DFT results

formula	space group	case	method	remark	result
cubic SrB6	Pm-3m	K substituting for Sr (KSr), site fraction 1/8	LDA	doubtful: it includes the strain energy of another functional's geometry	substitution energy 2.63 eV
ReFeP	-	(010) film, about 8 Å thick	HSE06	-	magnetic moment 0.66 μB/atom
Mg2Al3InTe8	Pm	-	PET-OMAD-S (machine-learned potential)	-	shear modulus (Hill average) 13.22 GPa; Young's modulus (Hill average) 34.23 GPa; highest zone-centre vibration of the computed cell 334.8 cm⁻¹; energy of mixing from MgAl2Te4 and MgIn2Te4 in the Ama2 structure 3.195 meV/atom; Poisson's ratio (Hill average) 0.295; longitudinal speed of sound in a polycrystal 3.125 km/s
monoclinic CaYO4 (010) surface	Cm	7.5 Å thick film	SOGGA	-	electron affinity 4.92 eV